crystal & space group & case & functional & a [Å] & cell parameter along the c axis [Å] & average bond length at the dopant site (4 nearest neighbors) [Å] & change in cell volume per atom [%] \\
\hline
Mg2CuInS4 & I-42m & Cd substituting for Cu, 1 in 4 & DFT (r2SCAN) & 5.685 & 11.22 & 2.544 & 3.273 \\